HISS gives near-interface V_O, SiO2 on the polar faces of GaN (interface 2 between GaN (N face, (000-1)) and amorphous SiO2, 1.4 Å into the SiO2) (remark: one site in one model; includes a wider rearrangement of the stack; the same calculation in HSE06 missed its lab check) a Fermi level position above the GaN VBM where the stable charge state changes between +2 and 0 of 2.82 eV.

HSE06 predicts that a Si DB (3 N back-bonds) with Sb on the Si site, Si3N4 on polar GaN, near-interface (interface 2 between GaN (N face, (000-1)) and amorphous Si3N4, 1.0 Å into the Si3N4) (remark: one site in one model; one charge is only metastable; the glass itself may hold the carrier; this method missed its lab check) has a Fermi level position above the GaN VBM where the stable charge state changes between 0 and -2 of 4.14 eV and a Fermi level position above the GaN VBM where the stable charge state changes between -1 and -2 of 4.05 eV.

HISS gives an O vacancy with added NH near the interface of Al2SiO5 on GaN(0001) (interface 1 between GaN (Ga face, (0001)) and amorphous Al2SiO5, 0.8 Å into the Al2SiO5) (remark: one site in one model; the same calculation in HSE06 missed its lab check) a Fermi level position above the GaN VBM where the stable charge state changes between +2 and 0 of 1.49 eV.

TASK gives Ga vacancy (V_Ga) near the heterojunction of pseudomorphic Al0.5Ga0.5N with GaN(0001) (1.6-Å depth in GaN relative to interface 2, (000-1) (N-polar) GaN face adjoining Al0.5Ga0.5N, bonded to 4 N atoms) (remark: one site in one model; the same calculation in HSE06 missed its lab check) a Fermi level position above the GaN VBM where the stable charge state changes between 0 and -1 of 0.82 eV, a Fermi level position above the GaN VBM where the stable charge state changes between -1 and -2 of 1.25 eV and a Fermi level position above the GaN VBM where the stable charge state changes between -2 and -3 of 1.73 eV.

HISS gives an Al vacancy near the interface of pseudomorphic Al0.25Ga0.75N on GaN(0001) (4.2 Å into the Al0.25Ga0.75N from interface 1, the Ga face, (0001), of GaN against Al0.25Ga0.75N, at a site bonded to 4 N) (remark: one site in one model; a metastable level in HSE06; the defect moves or rebonds away from this site; a broken-symmetry spin state; the same calculation in HSE06 missed its lab check) a Fermi level position above the GaN VBM where the stable charge state changes between +2 and +1 of 0.45 eV.

HSE06 predicts that a V_O–2H complex near the Al2O3/GaN(0001) interface (interface 1 between GaN (Ga face, (0001)) and amorphous Al2O3, 2.7 Å into the Al2O3) (remark: one site in one model; a metastable level; this method missed its lab check) has a Fermi level position above the GaN VBM where the stable charge state changes between +1 and 0 of 0.59 eV.